Si3N4 on the polar faces of Al0.25Ga0.75N, N dangling bond (backed by two Si) (charge +1; 3.5 Å into the amorphous Si3N4 from the interface at the metal face (0001) of Al0.25Ga0.75N; nearest its centre are N at 0.0 Å, N at 1.6 Å and Si at 1.7 Å) in a stack / PBEsol on HSE06 geometries (remark: atoms' shifts narrowly missed their lab check; one small model of the interface) / defect-induced N 1s core-level binding energy shift (initial-state approximation, single atom at 2.9 Å from the defect centre, lower-valued of 2 groups there): 0.17 eV / initial-state N 1s core-electron binding energy shift (ΔCEBE) induced by the defect on one atom lying 2.9 Å from its centre, the higher in value of 2 classes at that radius: 0.50 eV / defect-induced initial-state Si 2p core-level shift for one atom 3.0 Å from the defect center: 0.78 eV / initial-state N 1s core-level shift (CLS) in binding energy due to the defect for a single atom at 3.0 Å from its centre (3rd highest in value of 3 inequivalent sites there): 0.34 eV / initial-state contribution to the defect-induced N 1s binding-energy shift ΔEB of an individual atom 3.0 Å from the defect center (algebraically 2nd highest of 3 distinct shifts at that distance): 0.46 eV / defect-induced ΔEB(N 1s) (initial state, one atom 3.0 Å from the defect center, highest of 3 distinct values there): 0.68 eV